DFT results

r2SCAN meta-GGA run on InGaZnO₄ (amorphous, quench rate = 270 K/ps), In atom (neighbours O at 2.09, 2.16, 2.21, 2.24 and 2.25 Å; H at 1.97 Å; nearest metal In at 3.19 Å; 1.97 Å from the defect) at an O vacancy with one H 3.7 Å away (charge 0; as H on metal; the missing O was bonded to 2 In and 1 Ga; the metals nearest to the vacant site are In at 2.0 Å, Zn at 2.2 Å, Zn at 2.6 Å, Zn at 2.7 Å and Ga at 2.9 Å) (remark: a learned potential made the glass; it may ionize in a larger cell) finished: integrated s spin density within the atom's PAW sphere = 0.001 electrons, p component of the local spin magnetization in the PAW sphere = 0.003 electrons, d-orbital spin population in the atom's PAW sphere = 0.002 electrons
HSE06 on r2SCAN geometries run on amorphous Ga-Zn mixed oxide with a molar Ga-to-Zn ratio of 1:5, Zn atom (neighbours O at 1.93, 1.99, 2.03 and 2.05 Å; nearest metal Zn at 2.79 Å; 2.67 Å from the defect) at an O vacancy holding one H (charge 0; as H on metal; the missing O was bonded to 1 Ga and 2 Zn; nearest metals Zn at 1.8 Å, Zn at 2.1 Å, Zn at 2.7 Å, Ga at 2.7 Å and Zn at 2.8 Å) (remark: a learned potential made the glass; this form is never the stable one in HSE06) finished: integrated s spin density within the atom's PAW sphere = 0.003 electrons, p component of the local spin magnetization in the PAW sphere = 0.002 electrons, d-orbital spin population in the atom's PAW sphere = 0.002 electrons